Relaxed structures from a DFT study of these cases:
- an O vacancy with added NH near the interface of orthorhombic Hf0.5Zr0.5O2(100) on amorphous Al2O3
- an O vacancy near the interface of orthorhombic Hf0.5Zr0.5O2(100) on amorphous Al2O3

They can include metastable forms and reference structures, such as a clean host or a free molecule. Learned potentials proposed many of the starting structures, and made any amorphous part.

A periodic cell (Al54HHf25NO180Zr25, charge +1, net moment 1 μB), relaxed in r2SCAN:
286
Lattice="11.3069 0 0 0.0483 11.343 0 0 0 24.4208" pbc="T T T"
O 6.206 1.623 0.074
O 3.633 8.162 0.123
O 7.573 8.652 0.112
O 4.481 10.786 0.111
O 1.386 3.389 0.169
O 4.681 4.502 0.207
O 8.765 6.13 0.221
O 10.076 10.088 0.373
O 9.016 2.164 0.531
O 11.046 6.441 0.464
O 1.801 10.955 0.525
Zr 6.433 11.121 0.936
Zr 1.919 1.622 1.129
Zr 4.156 6.387 1.072
Zr 8.873 4.191 1.171
Zr 11.088 8.442 1.297
Hf 9.887 0.613 1.544
Hf 5.532 3.048 1.456
Hf 1.098 5.023 1.467
Hf 7.542 7.225 1.542
Hf 3.275 9.727 1.471
O 3.793 1.839 1.79
O 8.182 10.938 1.966
O 10.66 4.045 2.08
O 1.566 8.591 2.066
O 5.915 6.18 2.249
O 9.453 7.902 2.428
O 0.419 1.129 2.501
O 7.31 3.405 2.544
O 2.821 5.628 2.541
O 5.113 10.209 2.476
O 6.071 1.224 2.688
O 3.873 8.001 2.742
O 1.637 3.401 2.79
O 8.362 5.664 2.798
O 10.623 10.209 2.822
O 0.381 6.4 3.07
O 7.113 8.532 3.114
O 2.661 10.951 3.109
O 9.404 1.751 3.223
O 4.888 3.935 3.219
Zr 4.367 0.648 3.729
Zr 8.818 9.669 3.724
Zr 11.153 2.887 3.805
Zr 2.125 7.427 3.803
Zr 6.591 5.134 3.887
Hf 7.565 1.847 4.079
Hf 3.09 4.086 4.135
Hf 9.887 6.368 4.08
Hf 5.335 8.667 4.105
Hf 0.828 10.906 4.103
O 3.181 2.024 4.62
O 0.96 8.867 4.636
O 7.715 11.121 4.611
O 10.007 4.34 4.656
O 5.457 6.627 4.71
O 0.16 1.283 5.137
O 2.424 5.83 5.141
O 9.225 8.103 5.091
O 4.695 10.405 5.128
O 6.951 3.539 5.194
O 5.815 1.317 5.371
O 1.323 3.558 5.416
O 8.108 5.844 5.39
O 3.569 8.139 5.384
O 10.367 10.385 5.397
O 8.852 2.032 5.825
O 4.366 4.303 5.841
O 11.145 6.574 5.796
O 6.634 8.864 5.809
O 2.094 11.086 5.829
Zr 1.967 1.797 6.426
Zr 8.759 4.098 6.43
Zr 4.241 6.383 6.43
Zr 11.021 8.644 6.396
Zr 6.521 10.92 6.404
Hf 9.999 0.63 6.721
Hf 0.978 5.159 6.739
Hf 7.776 7.437 6.73
Hf 5.511 2.889 6.764
Hf 3.274 9.712 6.753
O 3.803 1.729 7.29
O 10.597 3.999 7.293
O 6.097 6.271 7.261
O 1.554 8.583 7.28
O 8.346 10.826 7.28
O 0.471 1.126 7.747
O 2.751 5.67 7.731
O 7.281 3.429 7.792
O 9.545 7.966 7.763
O 5.066 10.221 7.805
O 6.163 1.173 8.044
O 8.463 5.695 8.002
O 3.919 7.977 8.009
O 10.687 10.218 8.005
O 1.62 3.409 8.065
O 9.418 1.78 8.475
O 4.907 4.003 8.494
O 0.386 6.307 8.452
O 7.186 8.536 8.476
O 2.698 10.822 8.501
Zr 6.636 5.189 9.039
Zr 2.132 7.42 9.021
Zr 4.404 0.605 9.071
Zr 11.118 2.886 9.067
Zr 8.893 9.732 9.065
Hf 0.836 10.85 9.31
Hf 7.629 1.891 9.422
Hf 3.101 4.052 9.372
Hf 9.9 6.408 9.368
Hf 5.398 8.642 9.417
O 5.394 6.59 9.836
O 3.202 2.001 9.928
O 0.936 8.832 9.914
O 7.746 11.192 9.918
O 10.05 4.377 9.974
O 0.209 1.225 10.326
O 2.439 5.778 10.263
O 6.978 3.605 10.4
O 9.299 8.138 10.423
O 4.76 10.383 10.51
O 8.07 5.906 10.563
O 10.332 10.458 10.612
O 5.758 1.375 10.737
O 3.539 8.13 10.671
O 1.329 3.522 10.751
O 6.73 8.935 11.077
O 8.879 2.036 11.162
O 4.347 4.29 11.204
O 11.13 6.615 11.198
O 2.116 10.947 11.199
Zr 1.904 1.598 11.55
Zr 4.134 6.346 11.623
Zr 8.658 4.205 11.691
Zr 11.07 8.775 11.661
Zr 6.625 10.96 11.703
Hf 0.855 5.098 11.943
Hf 7.882 7.454 11.969
Hf 3.41 9.622 12.132
Hf 10.034 0.639 12.186
Hf 5.409 2.867 12.161
O 5.955 6.736 12.386
O 10.497 4.121 12.644
O 3.516 1.935 12.744
O 8.493 10.668 12.687
O 2.434 5.971 12.767
O 1.521 8.535 12.799
O 0.413 1.642 12.96
O 7.086 3.63 12.99
O 8.443 5.787 13.125
O 9.655 8.117 13.128
O 11.123 10.366 13.113
O 6.545 1.216 13.234
N 5.203 10.4 13.326
H 4.712 11.309 13.258
O 3.922 7.837 13.398
O 9.395 1.965 13.845
O 7.321 8.33 13.794
O 1.412 3.866 13.909
O 2.813 10.442 13.942
Al 10.947 2.973 13.95
Al 5.68 7.622 13.993
O 4.434 3.781 14.117
Al 2.148 7.196 14.062
Al 8.673 9.51 14.092
Al 7.748 2.529 14.242
Al 2.929 2.855 14.177
Al 1.167 9.9 14.224
O 0.319 6.353 14.427
Al 7.717 5.58 14.717
Al 10.144 7.299 14.706
Al 6.347 0.252 14.782
O 5.967 6 14.833
Al 4.206 9.962 15.055
Al 4.48 5.115 15.222
O 1.596 8.405 15.308
O 7.795 10.547 15.273
O 8.081 3.992 15.366
Al 0.979 4.954 15.388
O 2.8 5.84 15.353
O 10.042 8.999 15.403
O 2.369 2.031 15.521
O 5.269 8.494 15.496
O 6.926 1.737 15.558
O 10.812 3.855 15.576
O 8.894 6.534 15.716
O 0.742 10.947 15.669
O 5.056 11.332 15.881
Al 1.661 0.867 16.515
Al 9.341 3.926 16.617
O 3.225 9.925 16.565
Al 10.992 9.916 16.611
O 4.441 4.826 16.967
Al 6.114 8.129 17.018
Al 2.208 8.618 16.973
Al 8.19 10.292 16.975
Al 7.297 1.95 17.215
O 1.181 5.212 17.207
O 9.06 2.288 17.275
O 7.856 8.6 17.315
O 6.622 6.436 17.44
Al 2.932 5.638 17.487
O 9.806 10.869 17.474
Al 4.336 11.001 17.521
Al 8.543 6.842 17.639
O 0.475 1.391 17.747
O 7.302 0.264 17.81
O 3.092 7.359 17.79
O 0.708 9.131 17.828
O 2.785 0.632 17.879
Al 5.941 4.827 17.922
O 5.339 9.397 17.935
O 6.438 3.173 18.012
O 8.935 5.029 17.956
Al 10.118 1.189 18.169
O 10.315 7.101 18.248
Al 0.213 5.814 18.583
O 5.04 0.247 19.049
Al 1.634 1.071 19.185
O 3.095 5.325 19.31
Al 11.334 8.296 19.308
Al 6.881 0.063 19.508
O 1.196 6.958 19.503
Al 4.969 9.217 19.615
O 10.818 4.686 19.743
O 5.832 4.945 19.681
O 7.964 6.789 19.715
O 10.157 2.039 19.77
O 1.646 2.825 19.763
Al 3.044 7.221 19.764
O 3.192 9.184 19.849
Al 9.007 5.098 19.916
O 4.961 7.476 19.89
O 0.517 11.162 19.98
O 8.705 0.111 20.129
O 9.82 8.879 20.123
O 4.418 2.812 20.305
O 8.104 3.657 20.311
Al 3.027 3.861 20.251
Al 6.288 6.462 20.337
O 6.764 1.595 20.404
Al 0.036 3.154 20.395
Al 6.248 3.35 20.393
O 6.387 9.972 20.381
O 2.74 0.532 20.542
Al 4.425 1.063 20.465
Al 8.562 1.923 20.651
Al 10.228 10.57 20.656
Al 2.031 10.223 20.752
O 0.815 8.908 20.982
Al 8.891 7.679 21.125
O 9.301 5.953 21.541
O 3.028 7.146 21.835
O 4.988 0.284 21.989
O 2.502 4.272 21.959
O 7.736 8.705 22.039
O 0.179 2.734 22.114
O 6.401 6.272 22.082
Al 6.311 10.286 22.119
O 6.164 3.541 22.236
O 8.693 2.05 22.427
Al 0.26 8.092 22.415
O 2.755 10.073 22.44
O 10.304 10.543 22.413
O 0.458 6.322 22.458
O 5.289 8.89 22.601
Al 2.121 5.874 22.664
Al 3.586 8.535 22.809
Al 1.756 2.951 22.911
O 9.853 7.96 22.854
Al 3.622 0.12 23.111
Al 6.595 7.784 23.121
Al 10.062 5.948 23.216
Al 7.207 2.529 23.311
O 2.704 1.577 23.397
Al 10.158 2.442 23.416
Al 6.026 4.988 23.37
Al 8.849 9.56 23.389
O 7.421 10.85 23.41
O 10.017 4.196 23.764
Al 0.257 10.669 23.799
O 0.785 8.895 23.861
O 11.15 1.083 24.223
O 7.136 3.999 24.415
O 2.345 5.859 24.418
O 5.989 6.668 24.364

A periodic cell (Al54HHf25NO180Zr25, charge +3, net moment 1 μB), relaxed in r2SCAN:
286
Lattice="11.3069 0 0 0.0483 11.343 0 0 0 24.4208" pbc="T T T"
O 6.211 1.58 0.104
O 7.1 3.965 0.086
O 8.61 6.142 0.142
O 3.617 8.189 0.101
O 7.474 8.738 0.123
O 4.49 10.764 0.089
O 1.388 3.419 0.169
O 4.684 4.481 0.221
O 8.937 2.18 0.443
O 10.068 10.106 0.36
O 11.118 6.464 0.51
O 1.811 10.999 0.516
Zr 6.425 11.073 0.925
Zr 4.134 6.388 1.039
Zr 1.907 1.657 1.135
Zr 8.863 4.28 1.131
Zr 11.087 8.346 1.207
Hf 5.539 3.034 1.45
Hf 1.066 5.078 1.405
Hf 3.241 9.734 1.448
Hf 9.861 0.634 1.526
Hf 7.529 7.23 1.487
O 3.784 1.816 1.807
O 8.169 10.953 1.962
O 10.642 4.031 2.06
O 1.537 8.595 2.051
O 5.914 6.186 2.232
O 9.434 7.93 2.403
O 0.399 1.145 2.489
O 2.787 5.641 2.521
O 5.078 10.211 2.466
O 7.305 3.414 2.576
O 6.062 1.213 2.705
O 3.854 7.998 2.718
O 1.624 3.396 2.777
O 8.36 5.68 2.777
O 10.58 10.27 2.819
O 0.365 6.394 3.099
O 7.089 8.547 3.102
O 2.634 10.944 3.112
O 9.378 1.762 3.205
O 4.87 3.937 3.217
Zr 4.34 0.648 3.698
Zr 8.8 9.675 3.672
Zr 11.132 2.902 3.761
Zr 6.581 5.129 3.841
Zr 2.103 7.428 3.76
Hf 9.866 6.381 4.044
Hf 7.541 1.854 4.06
Hf 3.061 4.09 4.092
Hf 5.314 8.662 4.057
Hf 0.791 10.912 4.06
O 3.159 2.025 4.623
O 0.931 8.871 4.626
O 7.699 11.121 4.615
O 9.983 4.348 4.66
O 5.432 6.617 4.702
O 0.135 1.286 5.125
O 2.402 5.828 5.128
O 9.2 8.104 5.078
O 4.673 10.395 5.11
O 6.919 3.544 5.21
O 5.791 1.312 5.382
O 1.285 3.561 5.396
O 8.074 5.843 5.372
O 3.534 8.134 5.361
O 10.336 10.387 5.386
O 8.83 2.039 5.825
O 11.112 6.575 5.8
O 6.602 8.856 5.799
O 2.063 11.088 5.829
O 4.323 4.288 5.851
Zr 10.999 8.643 6.336
Zr 1.944 1.796 6.373
Zr 8.731 4.097 6.387
Zr 4.215 6.368 6.374
Zr 6.505 10.902 6.354
Hf 9.978 0.629 6.675
Hf 5.488 2.885 6.737
Hf 0.946 5.156 6.689
Hf 7.748 7.431 6.677
Hf 3.249 9.707 6.69
O 3.779 1.715 7.293
O 10.564 4.002 7.308
O 6.067 6.278 7.267
O 1.523 8.586 7.273
O 8.323 10.826 7.279
O 0.438 1.123 7.74
O 2.711 5.662 7.719
O 7.263 3.415 7.812
O 9.517 7.957 7.75
O 5.031 10.208 7.774
O 1.604 3.384 8.033
O 8.431 5.683 7.99
O 3.882 7.957 7.975
O 10.674 10.201 7.973
O 6.136 1.165 8.079
O 7.164 8.538 8.448
O 9.391 1.769 8.483
O 4.894 4.012 8.49
O 0.351 6.293 8.451
O 2.674 10.82 8.499
Zr 4.362 0.589 9.012
Zr 11.089 2.877 9.013
Zr 6.605 5.181 9.004
Zr 2.077 7.426 8.959
Zr 8.897 9.697 8.983
Hf 3.063 4.087 9.293
Hf 9.85 6.404 9.322
Hf 5.356 8.605 9.312
Hf 0.801 10.854 9.26
Hf 7.601 1.889 9.401
O 5.358 6.584 9.835
O 3.283 2.046 9.943
O 0.908 8.847 9.916
O 7.751 11.165 9.9
O 10.061 4.373 10.025
O 2.401 5.789 10.246
O 0.196 1.216 10.326
O 6.934 3.59 10.434
O 9.245 8.123 10.417
O 4.754 10.343 10.48
O 8.064 5.848 10.566
O 3.481 8.136 10.629
O 10.293 10.46 10.595
O 1.325 3.523 10.69
O 5.82 1.309 10.855
O 6.701 8.838 11.031
O 8.912 2.031 11.158
O 4.327 4.343 11.184
O 11.098 6.653 11.157
O 2.105 10.967 11.178
Zr 1.909 1.643 11.472
Zr 6.678 10.784 11.544
Zr 4.098 6.38 11.592
Zr 11.015 8.774 11.615
Zr 8.683 4.121 11.671
Hf 0.829 5.15 11.808
Hf 5.337 2.903 12.036
Hf 7.843 7.358 11.964
Hf 3.341 9.632 12.013
Hf 10.091 0.652 12.159
O 5.913 6.691 12.403
O 3.521 1.979 12.694
O 10.581 4.151 12.686
O 8.457 10.732 12.725
O 2.386 5.93 12.758
O 1.506 8.552 12.783
O 0.48 1.669 12.941
O 7.098 3.163 12.979
O 8.294 5.636 13.14
O 9.599 8.047 13.121
O 11.1 10.35 13.084
O 5.834 0.144 13.439
O 3.912 7.886 13.356
N 5.158 10.3 13.379
O 7.249 8.373 13.748
O 9.515 1.977 13.89
O 2.846 10.48 13.93
Al 11.046 2.995 13.999
Al 5.639 7.603 14.005
Al 2.158 7.173 14.06
Al 8.682 9.478 14.066
Al 3.002 2.793 14.187
O 1.501 3.722 14.226
O 4.465 3.73 14.213
Al 1.159 9.851 14.175
Al 7.991 2.66 14.382
O 0.341 6.376 14.476
H 2.711 0.62 14.584
Al 10.153 7.285 14.723
Al 7.7 5.623 14.811
O 5.945 6.001 14.86
Al 6.46 0.14 15.141
Al 4.145 9.913 15.146
O 2.575 1.402 15.199
Al 4.46 5.114 15.262
O 2.82 5.885 15.327
O 1.71 8.428 15.289
O 7.037 1.704 15.443
O 10.076 8.974 15.358
O 7.856 10.422 15.361
O 8.125 4.043 15.457
Al 0.999 4.999 15.46
O 5.195 8.461 15.543
O 10.814 3.904 15.631
O 0.708 10.893 15.602
O 8.874 6.588 15.727
O 5.043 11.267 15.963
Al 1.722 0.597 16.582
Al 10.98 9.885 16.582
O 3.085 10.088 16.626
Al 9.404 3.923 16.728
O 4.396 4.819 17.002
Al 2.214 8.626 16.995
Al 6.049 8.097 17.096
Al 8.229 10.212 17.079
Al 7.371 1.952 17.171
O 9.116 2.244 17.302
O 1.224 5.256 17.251
O 6.603 6.406 17.45
O 7.801 8.562 17.404
O 9.823 10.814 17.476
Al 2.957 5.69 17.576
Al 4.338 11.034 17.624
O 7.263 0.249 17.722
O 0.501 1.283 17.703
Al 8.532 6.847 17.728
O 6.451 3.189 17.802
O 3.169 7.414 17.78
O 0.717 9.155 17.808
O 2.881 0.818 17.898
Al 5.922 4.802 17.935
O 8.997 5.057 18.004
O 5.283 9.423 17.958
O 10.328 7.159 18.249
Al 10.138 1.105 18.294
Al 0.228 5.881 18.606
O 5.082 0.304 19.088
Al 1.655 1.163 19.189
Al 11.341 8.35 19.315
O 3.145 5.396 19.364
Al 6.913 0.138 19.474
O 1.242 7.039 19.465
O 1.695 2.912 19.723
O 5.87 4.905 19.689
O 7.988 6.799 19.713
Al 5.031 9.241 19.676
O 10.257 2.174 19.759
O 10.869 4.79 19.802
Al 3.078 7.282 19.825
O 8.862 0.231 19.892
O 5.019 7.494 19.877
O 3.241 9.24 19.866
O 0.53 11.22 19.946
Al 9.058 5.155 19.987
O 9.812 8.921 20.129
O 8.136 3.724 20.322
Al 3.086 3.912 20.278
Al 6.312 6.438 20.347
O 6.867 1.646 20.363
O 4.47 2.848 20.37
Al 0.116 3.261 20.431
O 6.491 10.028 20.354
O 2.742 0.589 20.53
Al 4.425 1.103 20.495
Al 6.302 3.374 20.545
Al 8.652 2.018 20.618
Al 10.273 10.602 20.653
Al 2.051 10.278 20.755
O 0.809 8.977 20.96
Al 8.902 7.717 21.156
O 9.31 6.016 21.584
O 3.028 7.206 21.8
O 5.006 0.299 21.976
O 2.534 4.324 21.952
O 0.249 2.789 22.126
O 6.405 6.246 22.083
O 7.735 8.709 22.056
Al 6.336 10.313 22.108
O 6.274 3.497 22.329
O 8.782 2.064 22.381
O 0.464 6.378 22.428
Al 0.273 8.136 22.407
O 2.769 10.129 22.423
O 10.296 10.602 22.397
O 5.287 8.909 22.518
Al 2.122 5.929 22.645
Al 3.584 8.587 22.804
Al 1.819 3.007 22.931
O 9.87 8.019 22.904
Al 3.645 0.156 23.124
Al 6.567 7.786 23.107
Al 10.059 6.023 23.297
O 2.753 1.625 23.403
Al 7.364 2.466 23.449
Al 10.211 2.488 23.402
Al 6.056 4.969 23.417
Al 8.843 9.606 23.404
O 7.454 10.905 23.365
O 10.036 4.24 23.773
O 0.819 8.961 23.824
Al 0.251 10.705 23.809
O 11.149 1.123 24.236
O 5.918 6.69 24.337
O 2.404 5.853 24.373

A periodic cell (Al54HHf25NO180Zr25, charge +1, net moment 1 μB), relaxed in r2SCAN:
286
Lattice="11.3069 0 0 0.0483 11.343 0 0 0 24.4208" pbc="T T T"
O 6.209 1.589 0.093
O 7.109 3.968 0.066
O 3.619 8.187 0.112
O 7.497 8.721 0.129
O 4.488 10.775 0.098
O 1.384 3.416 0.152
O 4.69 4.483 0.222
O 8.62 6.134 0.152
O 10.08 10.094 0.374
O 8.951 2.177 0.455
O 11.127 6.455 0.511
O 1.815 10.996 0.522
Zr 6.43 11.086 0.932
Zr 4.142 6.39 1.049
Zr 1.912 1.66 1.132
Zr 8.869 4.27 1.139
Zr 11.1 8.33 1.219
Hf 1.077 5.074 1.408
Hf 9.873 0.629 1.535
Hf 5.547 3.04 1.453
Hf 7.543 7.226 1.502
Hf 3.252 9.737 1.461
O 3.79 1.823 1.799
O 8.175 10.954 1.962
O 10.654 4.03 2.056
O 1.547 8.597 2.06
O 5.926 6.181 2.234
O 9.445 7.929 2.412
O 0.414 1.145 2.489
O 2.797 5.644 2.524
O 5.092 10.213 2.471
O 7.314 3.416 2.566
O 6.071 1.218 2.695
O 3.865 8.002 2.732
O 1.636 3.401 2.773
O 8.372 5.679 2.789
O 10.583 10.28 2.841
O 0.375 6.4 3.098
O 7.099 8.545 3.112
O 2.647 10.942 3.119
O 9.392 1.768 3.204
O 4.881 3.94 3.218
Zr 4.355 0.65 3.711
Zr 8.811 9.671 3.697
Zr 11.148 2.902 3.771
Zr 2.114 7.433 3.781
Zr 6.593 5.136 3.859
Hf 7.557 1.855 4.064
Hf 3.073 4.093 4.104
Hf 9.88 6.382 4.066
Hf 5.327 8.663 4.081
Hf 0.806 10.908 4.082
O 3.167 2.028 4.614
O 0.941 8.868 4.636
O 7.714 11.125 4.616
O 9.996 4.346 4.655
O 5.446 6.622 4.705
O 0.148 1.287 5.125
O 2.415 5.832 5.133
O 9.214 8.107 5.088
O 4.689 10.401 5.121
O 6.939 3.544 5.199
O 5.799 1.319 5.357
O 1.303 3.564 5.398
O 8.093 5.846 5.386
O 3.553 8.136 5.378
O 10.36 10.383 5.41
O 8.843 2.034 5.825
O 4.341 4.295 5.846
O 11.128 6.574 5.807
O 6.617 8.857 5.813
O 2.084 11.087 5.833
Zr 1.957 1.798 6.391
Zr 8.75 4.096 6.408
Zr 4.23 6.374 6.404
Zr 11.008 8.642 6.379
Zr 6.514 10.918 6.375
Hf 9.99 0.627 6.703
Hf 5.507 2.886 6.737
Hf 0.969 5.157 6.717
Hf 7.756 7.433 6.711
Hf 3.267 9.71 6.728
O 3.799 1.715 7.278
O 10.584 4.001 7.306
O 6.082 6.261 7.269
O 1.542 8.584 7.283
O 8.333 10.82 7.284
O 0.461 1.122 7.736
O 2.737 5.666 7.727
O 7.274 3.419 7.793
O 9.524 7.959 7.759
O 5.056 10.21 7.799
O 6.17 1.158 8.009
O 1.621 3.396 8.035
O 8.447 5.679 8.005
O 3.907 7.966 8.003
O 10.674 10.209 8.006
O 9.411 1.772 8.48
O 4.909 3.98 8.499
O 0.373 6.305 8.453
O 7.169 8.519 8.479
O 2.691 10.808 8.501
Zr 4.401 0.597 9.02
Zr 11.118 2.872 9.036
Zr 6.623 5.166 9.032
Zr 2.114 7.42 8.992
Zr 8.872 9.731 9.048
Hf 3.095 4.033 9.344
Hf 9.869 6.421 9.336
Hf 0.828 10.836 9.285
Hf 7.612 1.871 9.403
Hf 5.381 8.608 9.397
O 5.371 6.56 9.847
O 3.199 1.986 9.903
O 0.922 8.833 9.916
O 7.726 11.172 9.934
O 10.112 4.393 10.029
O 0.195 1.2 10.313
O 2.417 5.761 10.25
O 7 3.588 10.412
O 9.258 8.134 10.419
O 4.739 10.363 10.514
O 8.08 5.869 10.575
O 10.3 10.458 10.614
O 5.758 1.368 10.656
O 1.324 3.493 10.691
O 3.516 8.102 10.671
O 6.697 8.874 11.082
O 8.902 2.031 11.168
O 4.336 4.265 11.218
O 11.107 6.663 11.152
O 2.118 10.925 11.209
Zr 1.892 1.585 11.501
Zr 4.101 6.298 11.623
Zr 11.033 8.783 11.636
Zr 8.687 4.16 11.693
Zr 6.555 10.904 11.68
Hf 0.81 5.126 11.776
Hf 7.842 7.402 11.965
Hf 5.412 2.779 12.123
Hf 3.419 9.594 12.098
Hf 10.038 0.635 12.184
O 5.919 6.691 12.397
O 3.467 2.005 12.694
O 10.587 4.151 12.693
O 8.449 10.697 12.72
O 2.345 5.862 12.778
O 1.499 8.519 12.809
O 0.43 1.663 12.946
O 7.127 3.431 12.986
O 8.388 5.709 13.149
O 9.617 8.081 13.114
O 11.112 10.353 13.092
O 6.121 1.026 13.155
N 5.275 10.101 13.347
O 3.868 7.757 13.381
O 7.296 8.253 13.83
O 9.449 1.998 13.883
O 2.827 10.476 13.933
Al 11.002 2.986 14.01
Al 5.622 7.597 13.997
Al 2.131 7.138 14.07
Al 8.635 9.476 14.077
Al 2.976 2.787 14.202
Al 1.16 9.833 14.177
O 1.462 3.686 14.294
O 4.446 3.702 14.267
Al 7.89 2.651 14.36
O 0.316 6.375 14.51
H 2.72 0.599 14.562
Al 6.335 0.193 14.725
Al 10.115 7.278 14.709
Al 7.686 5.635 14.77
O 5.929 5.989 14.853
Al 4.205 9.931 15.059
O 2.572 1.372 15.188
Al 4.453 5.105 15.273
O 1.696 8.413 15.299
O 7.756 10.485 15.269
O 8.052 4.05 15.448
O 2.796 5.859 15.375
O 10.014 8.969 15.378
O 7.005 1.665 15.45
Al 0.95 4.981 15.48
O 5.155 8.432 15.537
O 10.751 3.918 15.636
O 0.691 10.862 15.608
O 8.871 6.557 15.749
O 5.074 11.294 15.86
Al 1.779 0.518 16.564
Al 10.939 9.879 16.584
O 3.091 10.133 16.582
Al 9.324 3.955 16.701
O 4.406 4.838 17.018
Al 2.217 8.665 16.978
Al 8.154 10.277 16.971
Al 7.318 1.923 17.14
Al 6.058 8.113 17.053
O 9.08 2.266 17.26
O 1.197 5.237 17.268
O 7.801 8.601 17.347
O 9.775 10.853 17.439
Al 2.938 5.704 17.532
O 6.601 6.431 17.454
Al 4.399 11.07 17.542
O 0.542 1.251 17.671
Al 8.521 6.866 17.695
O 7.261 0.259 17.776
O 6.453 3.182 17.837
O 3.126 7.429 17.787
O 0.703 9.167 17.809
O 2.922 0.832 17.885
Al 5.938 4.811 17.928
O 5.274 9.429 17.912
O 8.943 5.065 18.014
Al 10.16 1.159 18.158
O 10.316 7.15 18.257
Al 0.213 5.868 18.616
O 5.073 0.244 19.095
Al 1.679 1.144 19.169
O 3.126 5.395 19.343
Al 11.339 8.346 19.316
Al 6.931 0.102 19.508
O 1.219 7.024 19.486
Al 4.996 9.277 19.626
O 10.22 2.111 19.707
O 1.671 2.893 19.71
O 5.873 4.924 19.687
O 7.97 6.821 19.72
O 10.839 4.751 19.786
Al 3.064 7.283 19.803
O 4.996 7.521 19.867
O 3.212 9.239 19.852
O 8.781 0.174 20.039
Al 9.028 5.147 19.971
O 0.541 11.215 19.963
O 9.82 8.916 20.139
O 4.452 2.849 20.344
O 8.132 3.698 20.322
Al 3.061 3.908 20.252
Al 6.291 6.468 20.338
O 6.817 1.637 20.371
Al 0.075 3.21 20.396
O 6.462 9.99 20.364
O 2.754 0.587 20.528
Al 4.444 1.098 20.483
Al 6.288 3.377 20.515
Al 8.62 1.976 20.615
Al 10.265 10.605 20.664
Al 2.045 10.278 20.757
O 0.814 8.967 20.97
Al 8.895 7.713 21.145
O 9.305 6.01 21.573
O 3.03 7.198 21.805
O 2.514 4.31 21.938
O 5.01 0.295 21.98
O 0.221 2.76 22.102
O 6.394 6.258 22.077
O 7.742 8.708 22.065
Al 6.335 10.297 22.111
O 6.251 3.51 22.31
O 8.762 2.064 22.383
O 0.463 6.368 22.432
Al 0.272 8.13 22.41
O 2.775 10.121 22.425
O 10.314 10.584 22.413
Al 2.123 5.917 22.642
O 5.291 8.905 22.558
Al 3.586 8.576 22.81
Al 1.794 2.99 22.909
O 9.872 8.004 22.912
Al 3.647 0.152 23.121
Al 6.577 7.783 23.117
Al 10.058 6.015 23.291
O 2.74 1.617 23.39
Al 7.336 2.48 23.423
Al 10.195 2.477 23.404
Al 6.052 4.976 23.41
Al 8.851 9.595 23.412
O 7.451 10.891 23.377
O 10.034 4.233 23.765
O 0.826 8.947 23.832
Al 0.259 10.692 23.82
O 11.15 1.115 24.234
O 5.926 6.685 24.341
O 2.414 5.847 24.371
